DFT results

We ran r²SCAN with hybrid band edges on amorphous Si0.7Zr0.3O2 on 4H-SiC (remark: a learned potential made the glass) and found that its ΔEv (hole barrier) is 3.10 eV. We ran HSE06 + SOC on the AlN/Ga0.75Al0.25N heterojunction on GaN(0001) (remark: this method failed a lab check: barrier for holes) and found that its hole barrier from AlN into Ga0.75Al0.25N is -0.305 eV.